DFT results

Task: estimate the GGA-PBEsol result for tetragonal GaInCr8 (P4/m) ([110], [001] shear strain component = +3%).
Answer: calculated VBM–CBM gap 0.00 eV

Q: What does HLE17 give for tetragonal SnPb2STe2 (I4/mmm)?
A: The calculated VBM–CBM gap is 0.83 eV.

Q: What does MGGAC give for rhombohedral Ag4CdAs2 (R-3m)?
A: The calculated VBM–CBM gap is 0.00 eV.

Q: What does r2SCAN meta-GGA give for thiourea (CH4N2S) (Pnma) (-1.2% [001] uniaxial strain)?
A: The calculated VBM–CBM gap is 3.79 eV.

Task: estimate the HSE06+D3(BJ) result for SbP5 (Cm) (-3% biaxial strain in the (001) plane).
Answer: calculated VBM–CBM gap 0.00 eV

Task: estimate the GGA-PBEsol result for rhombohedral TiSrO3 (R3c).
Answer: calculated VBM–CBM gap 2.03 eV
When TiSrO3 (cubic perovskite, Pm-3m) is measured, the band gap is 3.25 eV.

Q: What does r2SCAN meta-GGA give for tetragonal PtNi3Mn (I4mm) (fixed MnNi3Co cell)?
A: The calculated VBM–CBM gap is 0.00 eV.

Task: estimate the HSE06 hybrid DFT result for rhombohedral ZrMnF6 (R-3) (remark: doubtful).
Answer: calculated VBM–CBM gap 5.73 eV